Calculated properties

r2SCAN meta-GGA predicts that a neutral aluminum vacancy defect (3-fold site) in Ba5Al5Si in P-6m2 (44-atom host supercell) (remark: doubtful) has an electronic density of states near the Fermi level (within about 0.4 eV) of 0.409 states/eV per atom.
PET-OMat-S (machine-learned potential) gives YAuSi in P-62m (remark: without LO-TO splitting) a highest optical phonon frequency at Γ of 282 cm⁻¹.
PBEsol+SOC predicts that a ruthenium-for-tantalum substitution in BaTa2O6 in P-31m (25% Ru doping) has a total magnetic moment per cell of 2.991 μ_B, a maximum site-projected spin moment of 1.966 μ_B and a maximum absolute local orbital moment of 0.030 μ_B.
r2SCAN+D3(BJ)+SOC predicts that the (110) surface of Ta5Rh4Pt in P4/mmm (8.0 Å film) has an electronic density of states near the Fermi level (within about 0.2 eV) of 0.900 states/eV per atom.
DFT-LDA predicts that Na4Al2Sc2Te3Se5 in Cm has an electron band mass of 0.35 m0.
TPSS gives Pd substituting for In in PtIn2 in Fm-3m (1 in 16) (remark: doubtful) an electronic density of states near the Fermi level (within about 0.4 eV) of 0.373 states/eV per atom.
r2SCAN meta-GGA gives a nitrogen-for-sulfur substitution in KScS2 in R-3m (5.56% N doping) an a-axis lattice constant of 3.796 Å, a cell parameter along the c axis of 21.80 Å, a mean dopant-site bond length (CN = 3) of 2.071 Å and a ΔV/V (per-atom volumes) of -1.486 %.
MACE-MPA-0 (machine-learned potential) gives Ni5Al3 in Pbam a volume per atom of 11.7 Å3/atom.
rev-vdW-DF2 gives a bismuth-for-tin substitution in ζ′-Au5Sn (on 1 of 4 sublattice sites) an electronic density of states near the Fermi level (within about 0.4 eV) of 0.302 states/eV per atom.
HSEsol gives the (10-10) surface plane of Hf2V3Fe in P6_3/mmc (13.3 Å thick film) an electronic density of states near the Fermi level (within about 0.2 eV) of 0.500 states/eV per atom.
r2SCAN+rVV10 gives a sulfur-for-oxygen substitution (site 1 of 4) in Sr2GeO4 in P2_1/c (on 1 of 16 sublattice sites) a substitutional energy of 2.72 eV.
GGA-PBEsol gives the (010) surface plane of SrVO3 in P2_1/m (7.9 Å thick film) an ionization potential of 2.85 eV.
TASK predicts that the (001) surface of Pd2AuCu2 in C2/m (4.3 Å film) has a work function of 4.06 eV.
DFT-LDA predicts that neutral antisite silicon on the copper sublattice in ZrTiCu2Si4 in P4mm (supercell size: 32 atoms, reference: pure elements) (remark: doubtful: it includes the strain energy of another functional's geometry) has an E_f of -0.10 eV.
HISS predicts that a neutral yttrium vacancy defect in a sheet of YHBrI (36-atom host supercell) (remark: doubtful) has an electron affinity (EA) of 4.95 eV.
DFT-LDA predicts that Ti2TaMo6 in C2/m has an electronic density of states near the Fermi level (within about 0.4 eV) of 0.859 states/eV per atom.
HSE06 hybrid DFT gives neutral antisite bismuth on the scandium sublattice (next to 2 Bi, 1 Se and 3 Te) in Sc4BiTe2Se in P2/m (32-atom host supercell) an electronic density of states near the Fermi level (within about 0.4 eV) of 0.397 states/eV per atom.
HSE06 hybrid DFT predicts that InAlS2 in Pnma has a calculated widest DOS gap near the Fermi level E_F of 1.373 eV and a calculated gap between the highest occupied and lowest unoccupied levels of 1.373 eV.
GGA-PBEsol gives the (001) surface plane of LiInF3 in P-1 (13.2 Å thick film) a mean nearest-neighbour (NN) spacing of 1.946 Å, a film thickness (nucleus to nucleus) of 12.32 Å and a separation of the closest pair of atoms of 1.854 Å.
DD-RSH-CAM predicts that a nitrogen-for-oxygen substitution (1-fold site) in AgCrO3F in C2/m (16.7% N doping) (remark: doubtful) has a calculated widest DOS gap near the Fermi level E_F of 2.694 eV, a calculated gap between the highest occupied and lowest unoccupied levels of 2.694 eV, a total magnetic moment per cell of 1 μ_B and a maximum site-projected spin moment of 1.637 μ_B.
mBEEF predicts that a neutral zinc vacancy defect (4-fold site) in Ba2Au4Zn3Ga in P-4m2 (supercell size: 30 atoms, reference: pure elements) (remark: doubtful: it includes the strain energy of another functional's geometry) has an E_f of 0.58 eV.
GGA-PBEsol predicts that the (101) surface of Ta2NbAl2 in P4/mbm (12.4 Å film) has a calculated band-gap energy of 0.00 eV.
GAM predicts that Au substituting for Cd in CdZnSi2P4 in I-4 (1 in 5) has a total magnetic moment per cell of 0.905 μ_B and a maximum site-projected spin moment of 0.161 μ_B.
r2SCAN meta-GGA predicts that a neutral arsenic vacancy defect in Al4PAsSb2 in Amm2 (supercell size: 48 atoms, reference: pure elements) (remark: doubtful) has an E_f of 4.12 eV.